Q: What does r2SCAN+rVV10 give for a single Cl atom on suspended graphene containing a double vacancy (as landed)?
A: The ω$_{max}$ of the guest (harmonic, fixed sheet) is 288 1/cm, the 2nd highest harmonic vibrational frequency of the guest (sheet fixed) is 153 1/cm and the 3rd highest harmonic vibrational frequency of the guest (sheet fixed) is 124 1/cm.